{"formula": "hydrogen-passivated germanium (001) surface with 2×1 periodicity", "case": "reaction Si2H6(g) + H* → Si2H5* + H2(g) (exchange with a surface group; the molecule's Si atom gives one of its own H atoms to the leaving group, and takes the surface's) at a surface Ge atom, surface supercell of 2.56 nm²", "xc": "r²SCAN+rVV10", "remark": "not checked against measurements", "adsorption energy before reaction (negative if bound) [eV]": -0.37, "overall reaction energy, from separated reactants to separated products [eV]": -0.46, "energy change from separated reactants to products still adsorbed on the surface [eV]": -0.50, "ΔE_des of the gaseous product [eV]": 0.05}
{"formula": "hydroxylated α-cristobalite SiO2(101) (single silanols, 4.9 OH/nm²)", "case": "reaction Mg-O-H* + SiCl4 → Mg-O-SiCl3* + HCl (next cycle's ligand exchange; following O-H* + MgCp2 → O-Mg(C5H5)* + CpH and then O-Mg(C5H5)* + H2O → O-Mg(OH)* + CpH; the grafted Mg is bonded to two O and one OH of the surface), simulation cell of area 1.63 nm²", "xc": "r²SCAN+rVV10", "remark": "not checked against measurements; the starting surface has a lower form", "reactant adsorption energy (negative if bound) [eV]": -1.49, "energy of the separated products relative to the separated reactants [eV]": -0.75, "energy of reaction ΔE_r at the most favourable site studied (reactants and products both separated) [eV]": -0.98, "relative energy of the adsorbed product state before desorption (separated reactants = 0) [eV]": -1.21, "energy required to desorb the gaseous product [eV]": 0.47}
{"formula": "(111) surface of silicon with one H atop every top-layer Si atom", "case": "etch step (*Si)SiI3 + I(g) → *Si• + SiI4(g) (I• breaking the last Si-Si back bond; once the site has reacted with 2 HI), cell area 1.15 nm²", "xc": "HSE06-D3(BJ)//r²SCAN+rVV10 with a ωB97M-V cluster correction", "remark": "not checked against measurements; without the halogen atom's spin-orbit coupling", "adsorption energy before reaction (negative if bound) [eV]": -0.43}